Computed values

carbon-doped oxide (SiCOH) with two CH3 for every three Si (amorphous Si₂₇C₁₈O₄₅H₅₄ model), one NH3 molecule, diffusion bottleneck in a single cell, its center 1.89 Å from the closest atom of the guest-free glass, closest contact d(H···H) = 1.87 Å by r2SCAN on r2SCAN+rVV10 geometries (remark: not checked against measurements; the glass is a bond-switching model; a lower path may be missing) → barrier to permeation (highest point of the easiest path through the glass, relative to the free gas) 0.59 eV, barrier to diffusion (highest point of the easiest path through the glass, relative to the lowest site) 0.76 eV
low-density amorphous structure of InGaZnO₄ at 5.53 grams per cubic centimetre, 11 O atoms (those within 4 Å of the defect) at an O vacancy (charge 0; the missing O was bonded to 2 Ga and 2 Zn; nearest metals Ga at 1.2 Å, Zn at 1.8 Å, Zn at 1.9 Å, Ga at 2.6 Å and Ga at 2.9 Å) by r²SCAN (remark: not checked against measurements; a learned potential made the glass) → mean initial-state O 1s binding-energy shift (relative to the same atoms without the defect) 0.16 eV